Calculated properties

HSE06 at r²SCAN's lattice run on monoclinic hafnium dioxide (P21/c), Ta–N defect pair (Ta_Hf–N_i), charge state 0, 3-fold coordinated O site, C1 symmetry finished: bond length r(N–O) in the defect centre = 1.459 Å